DFT results

With DFT (PBEsol), we obtain for tetragonal SnS2 (I-42d, #122) a bulk modulus K of 12 GPa. In the lab, SnS2 (P-3m1) shows a bulk modulus of 27.9 GPa.